Computed values

compound; symmetry; system; experimental value; functional; static dielectric constant
C; Fd-3m; -1.5% uniaxial strain along [110], other dimensions held; unstrained C (diamond, Fd-3m): static permittivity = 5.5; r2SCAN meta-GGA; 5.8